Simulation summary

## RaF2 (Fm-3m)
hybrid DFT (HSE06) results
computed E$_g$ (direct): 8.08 eV
computed band gap with SOC: 7.60 eV

## Heusler SnFeRu$_2$
r2SCAN+rVV10 results
mass per unit volume: 10.68 g/cm^3
ΔE vs. competing phases: -44 meV/atom
cohesive energy per atom: 5.57 eV/atom
total density of states (TDOS) at E$_F$: 0.46 per eV per atom

## Mg$_2$Cs$_3$Cl$_7$ (I4/mmm, No. 139)
r2SCAN+rVV10 results
E$_{form}$: -2.34 eV/atom

## V3AsN (Cmcm), (130) surface
DFT (PBEsol) results
work function φ: 4.15 eV

## FeMoO4 (P2/c)
r2SCAN+U results
magnetic moment per atom: 0.00 μB/atom

## RbZn11 (I41/amd), (100) surface
RPBE results
non-dissociative CO$_2$ adsorption energy with the RPBE functional: -0.24 eV

## GaBe$_2$CuTe$_4$ (I$\bar{4}$2m, No. 121)
r2SCAN+rVV10 results
E$_{form}$: -0.37 eV/atom

## Ba24Cr7O44(SeO4) (Cm)
DFT (r2SCAN) results
bulk modulus B: 37 GPa

## tetragonal ZrOS (P4/nmm), gap: HSE06, wavelength: 589, thickness: 500
r2SCAN with independent particles and HSE06's gap results
spread of the absorption onset energy E$_{onset}$ between polarisations: 0.35 eV
abs. coeff. (589 nm): 0.51 per μm
theoretical maximum solar cell efficiency for a film 500 nm thick: 13.9 %
high-frequency dielectric constant ε$_∞$ in the independent-particle approximation: 8.67

## (11$\bar{2}$)-oriented LiPr$_2$C$_2$N$_4$F$_3$ surface (C2/c, No. 15)
DFT (r2SCAN) results
remark: 4f levels left out
ionization potential (IP): 5.70 eV

## SrIn2O4 (Pnma)
an optimally tuned hybrid (PBE-based) results
short-range HFX fraction α$_{SR}$ (tuned): 23.6 %
quadratic spread of the Wannier function used to tune the functional: 1.24 Å²

## La4B6O15 (C2/c)
DFT (r2SCAN) results
E$_{form}$: -3.18 eV/atom

## ZrMo2O8 (C2/c)
hybrid DFT (HSE06) results
computed band-gap energy: 4.35 eV

## Cu$_3$SbSe$_4$ (P$\bar{4}$3m, No. 215)
DFT (r2SCAN) results
G: 21 GPa
modulus of elasticity: 58 GPa
experiment: Cu3SbSe4 (I-42m): shear modulus 19 GPa (298 K), Young's modulus 53 GPa (298 K)

## ordered Mg$_{0.25}$Cd$_{0.25}$Zn$_{0.5}$Se (I$\bar{4}$, No. 82)
r2SCAN+rVV10, without spin-orbit coupling, averaged at 300 K, over all directions results
average hole effective mass: 0.83 m_e

## HgGeSe (P2$_1$/m, No. 11)
r2SCAN+rVV10 results
mass per unit volume: 7.65 g/cm^3
ΔE vs. competing phases: 75 meV/atom
cohesive energy per atom: 2.58 eV/atom
total density of states (TDOS) at E$_F$: 0.04 per eV per atom

## (010)-oriented Pb$_2$Rh$_3$Sb surface (Cmcm, No. 63)
RPBE results
ΔE_O (RPBE): 1.10 eV
ΔE_N (RPBE): 1.02 eV
RPBE adsorption energy difference E$_{ads}$(N) − E$_{ads}$(O): -0.081 eV

## OsMo$_2$B$_2$ (P4/mbm, No. 127)
DFT (r2SCAN) results
G: 145 GPa
modulus of elasticity: 380 GPa

## (210)-oriented SnLa$_2$O$_5$ surface (Pnma, No. 62)
DFT (r2SCAN) results
γ$_{surf}$: 0.77 J m⁻²

## SnBeCu$_2$S$_4$ (I$\bar{4}$, No. 82)
the study of doping limits (r2SCAN, against HSE06's band edges) results
upper limit of the Fermi level under n-type doping, measured down from the CBM: 0.72 eV
Fermi-level limit for hole doping, measured upward from the top of the valence band: 0.13 eV
lower of the two doping limits, each measured into the gap from its band edge: 0.13 eV

## VCd$_7$Hg$_8$Te$_8$S$_8$ (P1, No. 1)
r2SCAN+rVV10 results
remark: the magnetic order is undecided
magnetic moment per atom: 0.09 μB/atom

## CaZn2 (P63/mmc)
DFT (r2SCAN) results
lowest antisite pair formation energy: 1.81 eV

## (001)-oriented Co$_3$Mn$_4$ surface (I4/mmm, No. 139)
DFT (r2SCAN) results
γ$_{surf}$: 1.85 J m⁻²

## WNiSrBaO$_6$ (F$\bar{4}$3m, No. 216)
r2SCAN+U (on a learned potential's structures, which DFT didn't relax again where its forces were small, with any size correction from that potential's own relaxations) results
remark: here with no correction for the supercell's size
copper interstitial migration energy along the most favorable pathway: 0.83 eV